DFT results

bare Si(100) with tilted surface dimers in a p(2×2) arrangement, etch step COF2(g) → COF (on 2 Si) + F (on 1 Si) (COF2 breaking its C-F bond), A = 1.18 nm² per surface cell / r2SCAN+rVV10 / zero-point vibrational energy correction to the barrier from the adsorbed state: -0.03 eV / ΔZPE of the transition state relative to the separated reactants: -0.01 eV / ΔZPE of adsorption before reaction: 0.02 eV / zero-point correction to ΔEr, infinitely separated reactants to product: 0.00 eV